Simulation summary

hexagonal Pb3Sc5 in P63/mcm, #193 by DFT-PBEsol → K0 74 GPa
tetragonal Ge2PtZr in P4/nmm, #129 by DFT-r2SCAN → K0 135 GPa
Sr24MgIr7O48 in P-1 by DFT-r2SCAN → K0 100 GPa
monoclinic BeGe2N4Zn in Pc, #7 by DFT-r2SCAN → K0 195 GPa